Formula  Theory  Remark  Barrier to pass through the sheet from where it lands (from above) [eV]  Barrier to pass through the sheet from where it lands (from below) [eV]
h-BN monolayer, free-standing, with a 21.8° tilt grain boundary of 5- and 7-membered rings with like-atom B-B bonds, and one Ta atom  rev-vdW-DF2 on r2SCAN+rVV10 geometries  not checked against measurements  2.05  2.05